DFT results

| Compound | Space group | System | Method | Remark | Computed E_gap [eV] |
|---|---|---|---|---|---|
| Mn₃Al₅ | #65 | - | PBEsol | - | 0.0 |
| LaPtSbO₆ | #149 | - | HSE06 | - | 4.2 |
| CrFe4Rh | F-43m | - | vdW-DF2 | doubtful | 0.0 |
| W₂Mo₂Se₃Te₅ | #156 | -1.5% equibiaxial strain in (0001) | HSE06@PBE | - | 1.1 |